r2SCAN+rVV10 on rescaled r2SCAN geometries gives the F interstitial in Ta$_{4}$N$_{3}$ [I4/mmm] (most stable site, F taken from HF with release of H2) (remark: not checked against measurements) a solution energy without ZPE correction of 2.77 eV and an E$_{sol}$ incl. r2SCAN ZPE of 2.71 eV.

LAK ΔSCF on r2SCAN geometries gives an O atom (neighbours Zn at 1.94 Å (which has 4 O), Zn at 2.00 Å (4 O), In at 2.14 Å (5 O), Zn at 2.18 Å (4 O); 2.32 Å from the defect) at an O vacancy holding two H (charge 0; as two H on metals; the missing O was bonded to 3 In and 1 Zn; nearest metals In at 2.0 Å, Zn at 2.3 Å, In at 2.5 Å, In at 2.5 Å and Zn at 2.6 Å) in amorphous In-Ga-Zn oxide (In:Ga:Zn = 2:1:3) (remark: not checked against measurements; a learned potential made the glass) an O 1s core-level shift (CLS) from the mean O binding energy in the pristine film of -0.44 eV.

B3LYP-D4/C-PCM predicts that the fifth intermediate in the aqueous cleavage of the Ti-O bond of Ti(OSiH3)2(OH)-OSiH3 (a cluster model of a silicate of Ti) by H2O2 (keeping its O-O bond) (3 further explicit waters, etchant at 1 mol/L, a path on which the metal first binds the new group; at this point: with the bond whole and a new group other than water on the metal) has a length of the Ti–O bond to the leaving group of 2.151 Å.

optB88-vdW//rev-vdW-DF2 gives AlCl$_{2}$(ads) → AlCl(ads) + Cl(ads) on RuAl(110) with mixed Al/Ru termination (remark: this method puts whole depositions too far uphill) a ΔE$_{rxn}$ (species adsorbed separately) of -0.12 eV.